## alpha-Ga2O3 (R-3c), Na on Ga's site, charge -2, no free-carrier scattering, 1e20 defects/cm³, averaged over directions
r²SCAN + T-matrix and Boltzmann transport results
remark: this method missed its lab check on dopants that give free carriers; the defect's scattering is probably a little low
phonon heat conductivity at a temperature of 200 K: 24.9 W m-1 K-1
phonon heat conductivity at a temperature of 400 K: 11.1 W m-1 K-1
phonon heat conductivity at a temperature of 600 K: 7.30 W m-1 K-1

## gas-phase electron-impact dissociative ionization (COF)2 + e⁻ → F⁺ + OCFCO + 2e⁻, parent molecule: oxalyl fluoride
CCSD(T)//ωB97X-D3(BJ) results
thermodynamic threshold (T = 0 K): 22.27 eV

## NiAl (CsCl prototype), Σ5 (210)[001] symmetric tilt GB, Zr on Ni site, most compressed Ni substitutional site, solute coverage 1/0.73 nm⁻²
DFT (r2SCAN) results
remark: not checked against measurements; a lower, rearranged form isn't counted
energy of the segregated solute minus that of the solute on a substitutional site in bulk NiAl: -1.35 eV

## Si3H8(a) → SiH3SiH2(a) + SiH3(a) on the Si-terminated (111) surface of TiSi2 with the C54 structure
RPBE//rev-vdW-DF2 results
remark: not checked against measurements
energy change of the surface reaction, each species adsorbed on its own: -0.48 eV

## clean (-111) face of HfO2 in the monoclinic phase, Cl atom (bonded to Hf of the surface) of the adsorbed product of the step HfCl3* → HfCl2* + Cl* (earlier: HfCl4 dissociates at its bond to Cl), at a coverage of 0.76/nm²
HSE06 ΔSCF on r²SCAN+rVV10 geometries results
remark: not checked against measurements; the product may have lower forms
Cl 2p3/2 BE shift (reference: Cl attached to Hf in HfCl4 vapor): -3.44 eV

## monoclinic zirconium dioxide (P21/c), Hg incorporated on the Zr sublattice, overall spin moment 1 μB when the defect charge is -3, 0 μB when it is -4
r²SCAN + one-dimensional multiphonon theory with HSE06 coupling results
remark: one charge is never the lowest (negative U); it has rearranged away from the named sites; the host also self-traps holes; other routes probably dominate; such values missed their lab check badly, and real capture can be far faster
σp(T = 300 K) for direct multiphonon capture of a hole at a defect of charge -4: 2.1e-21 cm²

## bare TiN(100), C atom (bonded to 3 H and N; one of 4 alike) of intact adsorbed SiMe2(NMe2)2, coverage 0.86 per nm²
r²SCAN+rVV10 results
shortest C–H bond: 1.09 Å
maximum bond distance r_max(C–H): 1.10 Å
bonded C–N distance: 1.48 Å
height relative to the topmost heavy atom of the surface before adsorption: 2.8 Å

## an O dangling bond (backed by one Al) near the interface of amorphous Al2O3 on monolayer WSe2, 1.2 Å into the amorphous Al2O3 from interface 2
HSE06+D3(BJ) results
remark: one site in one model
total spin moment in charge state 0: 1 μB
shortest bond length of the O atom, to Al, charge state 0: 1.794 Å
IAO charge on the oxygen atom (q = 0): -0.54 e
Hirshfeld spin moment of the O atom carrying the most spin, charge state 0: 0.85 μB

## GaAs (F-43m), Lomer edge dislocation, Burgers vector 1/2⟨110⟩, line along ⟨110⟩, glide plane (001), core structure: 5/7 ring, dipole array with cores 20 Å apart
HSE06 on r²SCAN geometries results
remark: this method missed its lab check; the crystal between the cell's cores is strongly sheared
HOMO position above bulk Ev, both cores considered, bulk bandgap 1.36 eV: 0.28 eV
lowest unoccupied state above the bulk valence band maximum, over both dislocation cores, for a bulk band gap of 1.36 eV: 0.68 eV

## amorphous 4:1:1 indium-gallium-zinc oxide, In atom (neighbours O at 2.04, 2.05, 2.09, 2.13 and 2.21 Å; nearest metal Ga at 2.99 Å; 3.76 Å from the defect) at an O vacancy (charge +2; the missing O was bonded to 4 In; nearest metals In at 2.2 Å, In at 2.2 Å, In at 2.7 Å, In at 3.4 Å and In at 3.7 Å)
DFT (r2SCAN) results
remark: not checked against measurements; a learned potential made the glass; includes a lasting rearrangement of the glass; without the cell's charged background, about 0.2 eV higher per unit of positive charge; with the core hole its sign may differ
initial-state In 1s core-level binding energy shift relative to the In average in the defect-free film: -0.69 eV
initial-state In 1s core-level binding energy shift relative to the same atom in the defect-free structure: -0.65 eV

## hydroxylated (0001) face of hexagonal-phase La2O3 in a rearranged configuration with OH, after exchanging 10.0 OH per square nanometer for chlorine, 1.20 nm² surface cell
RPBE//r²SCAN+rVV10 results
remark: a rebuilt layer, which a real surface needn't reach
ΔE_vac vs. the unmodified surface (referenced to the potential deep in the slab): 2.05 eV

## gaseous GeH4, name: germane
B2GP-PLYP-D3(BJ)//ωB97X-D3(BJ) results
remark: not checked against measurements
first adiabatic ionization energy (cation relaxes to a rearranged structure): 10.23 eV

## amorphous indium gallium oxide with an atomic In:Ga ratio of 1:5, Ga atom (bonded to 6 O; 2.38 Å from the defect) at interstitial H (charge -1; as a hydroxyl; nearest metals Ga at 2.3 Å, Ga at 2.4 Å, In at 2.6 Å, Ga at 2.8 Å and Ga at 3.0 Å)
HSE06 on r²SCAN geometries results
remark: such values missed their lab check; a learned potential made the glass; metals trap two of the electrons, and in HSE06 such forms are almost never as stable as charge +1
nuclear quadrupole coupling constant C_Q of ⁷¹Ga: 10.7 MHz

## the gas-phase dissociative ionization e⁻ + SiHFI2 → SiHI2⁺ + F + 2 e⁻
CCSD(T)//ωB97X-D3(BJ) results
remark: not checked against measurements
thermodynamic threshold (T = 0 K): 13.67 eV

## amorphous indium zinc oxide with an atomic In:Zn ratio of 1:1, O atom (bonded to 3 In and 1 Zn; 3.94 Å from the defect) at interstitial H (charge +1; as a hydroxyl; nearest metals Zn at 2.5 Å, Zn at 2.5 Å, In at 2.8 Å, In at 2.9 Å and In at 3.1 Å)
LAK on r²SCAN geometries results
remark: such values missed their lab check; a learned potential made the glass; the sign means little, as η is near 1
¹⁷O quadrupolar coupling constant C_Q: -2.33 MHz

## gas-phase dissociative ionization e⁻ + MgMeCl → MgMe + Cl⁺ + 2 e⁻
B2GP-PLYP-D3(BJ)//ωB97X-D3(BJ) results
remark: not checked against measurements
thermodynamic threshold (T = 0 K): 17.73 eV

## cubic Al3Sc (scandium trialuminide) (Pm-3m), vacancy on the Al sublattice
DFT (r2SCAN) results
remark: this method missed its lab check on diffusion in compounds
migration barrier: 1.05 eV
diffusion activation energy Q, E_f + Em, stoichiometric composition at 300 °C: 2.32 eV

## bimolecular surface reaction of Zn(C2H5)2F and MoO2F adsorbates to MoO2(C2H5)F and Zn(C2H5)F adsorbates on the (110) face of molybdenum
optB88-vdW//rev-vdW-DF2 results
remark: this method puts whole depositions too far uphill; a bond is so stretched that an adsorbate may be little more than its pieces
energy change of the surface reaction, each species adsorbed on its own: -0.10 eV

## methylated amorphous SiO2 (a model of SiOCH), with 2.8 Si-CH3 and 1.4 OH per nm², reaction Ru(tmm)(CO)3 → Ru(tmm)(CO)2* + CO (Ru(tmm)(CO)3 = tricarbonyl(trimethylenemethane)ruthenium) at a full inhibitor layer of butyltrihydroxysilane (bound by Si(nBu)(OH)3 → SiC4H11O3* + H*; 2.8 per nm²), less one molecule per cell,, 1.45 nm² cell
ωB97M-V//r²SCAN+rVV10 results
remark: not checked against measurements; from a constrained structure, not a true saddle; one patch of a glass that a learned potential made; the slab may have a lower form
ΔETS (vs. separated reactants): 1.09 eV
transition-state energy relative to the adsorbed state: 1.95 eV
increase in TS energy caused by the inhibitor, relative to the uninhibited surface, each at its best site: -0.02 eV

## amorphous 4:2:3 indium-gallium-zinc oxide, O atom (of those within 4 Å) whose 1s level changes most at an O vacancy (charge +2)
r²SCAN with a full core hole results
remark: such values missed their lab check; a learned potential made the glass; some sites aren't minima in HSE06; some sites include a lasting rearrangement of the glass
site-averaged O K-edge XANES onset energy (16 sites, 0.25 Mb cross-section criterion, 1 eV broadening, energy scale aligned with the measured ZnO peak): 531.78 eV
oxygen K-edge X-ray absorption threshold, lowest of 16 sites, taken where the cross section reaches 0.25 Mb with 1 eV broadening and calibration against the measured peak of ZnO: 530.60 eV
max E_onset of the O K edge (16 sites, σ_abs = 0.25 Mb, broadening 1 eV, aligned to exp. ZnO peak): 533.19 eV
SD (1σ) of the O K-edge XANES onset energy over 16 sites: 0.75 eV
normalized first moment of the O K-edge absorption spectrum over 528–548 eV (1 eV broadening, calibrated to the measured ZnO peak, 16-site average): 538.38 eV
spectral centre of mass of the O K-edge absorption (528 to 548 eV, 1 eV smearing, calibrated using the measured peak of ZnO, minimum among 16 sites): 537.91 eV

## gaseous HfCl3(OCH2CF3)⁻, doublet, anion of: trichloro(2,2,2-trifluoroethoxo)hafnium
ωB97X-D3(BJ) results
q_Hirshfeld(Hf): 0.41 e
lowest net atomic charge on Cl from Hirshfeld population analysis: -0.35 e
Hirshfeld charge of the most positive chlorine atom: -0.34 e
Hirshfeld charge on the 2,2,2-trifluoroethoxo ligand: -0.38 e
Hirshfeld spin on Hf: 0.87
Hirshfeld atomic spin population of each Cl: 0.03

## the gas-phase dissociative ionization e⁻ + Te(OMe)2 → Te(OMe) + OCH3⁺ (rearranged) + 2 e⁻
ωB97M-V//ωB97X-D3(BJ) results
remark: not checked against measurements
thermodynamic threshold (T = 0 K): 9.46 eV

## cubic boron phosphide, Sb incorporated on the B sublattice, q = +2, n_def = 1 × 10²⁰ cm⁻³, no scattering by free carriers
PBEsol (partly with r²SCAN force constants) + T-matrix and Boltzmann transport results
remark: the same calculation in r2SCAN missed its lab check on dopants that give free carriers; from a small supercell, whose images affect the defect strongly
phonon heat conductivity at a temperature of 200 K: 199 W m-1 K-1
phonon heat conductivity at a temperature of 400 K: 111 W m-1 K-1
phonon heat conductivity at a temperature of 600 K: 82.6 W m-1 K-1

## Er-doped monoclinic Hf0.5Zr0.5O2 (P21/c) with Er on 6.25% of cation sites and charge-compensating vacancies on 1.56% of O sites, polar-phase (001) in-plane lattice, ε∥ = +2%, this phase in its lowest-energy epitaxial orientation, single quasirandom Hf15Zr15Er2O63 supercell
r²SCAN+rVV10 results
volume per cation site: 35.20 Å³
mean biaxial stress (tension positive): 0.0 GPa